DFT results

| Formula | Symmetry | Functional | Direct optical absorption onset E_onset at 1 μm⁻¹ [eV] | Calculated blueshift of the absorption onset from the bandgap [eV] | Direct optical absorption onset E_onset at 10 μm⁻¹ [eV] | Direct-transition absorption coefficient α(589 nm) [per μm] | η_max of an ideal 0.5 μm thick solar cell (direct transitions only) [%] |
|---|---|---|---|---|---|---|---|
| monoclinic S₃Th | P2₁/m | r2SCAN+rVV10 shifted to the HSE06 gap | 3.34 | 0.50 | 3.82 | 0.00 | 2.4 |
| trigonal CaHfO₆W | P3̄1c | r2SCAN shifted to the HSE06 gap | 5.04 | 0.05 | 5.17 | 0.00 | 0.0 |
| monoclinic C₆H₇BrN₂O₃Pb | P2₁/c | r2SCAN+rVV10 shifted to the HSE06 gap | 3.43 | 0.36 | 4.50 | 0.00 | 1.8 |
| monoclinic C₁₂H₁₆CoN₂O₆ | C2/c | r2SCAN+rVV10 shifted to the HSE06 gap | 4.62 | 0.53 | 4.68 | 0.00 | 0.0 |
| rhombohedral C₈H₁₂FeK₂N₁₂ | R3̄ | r2SCAN+rVV10 shifted to the HSE06 gap | 5.74 | 0.00 | 5.81 | 0.00 | 0.0 |
| Ba2TiGe2O8 | P4bm | r2SCAN shifted to the HSE06 gap | 5.69 | 0.09 | 6.11 | 0.00 | 0.0 |
| triclinic C₁₂H₁₀CoN₈ | P1̄ | r2SCAN+rVV10 shifted to the HSE06 gap | 2.82 | 0.05 | 3.77 | 0.00 | 4.9 |
| tetragonal CaF₄Pd | I4̄m2 | r2SCAN shifted to the HSE06 gap | 4.14 | 0.12 | 4.36 | 0.00 | 0.0 |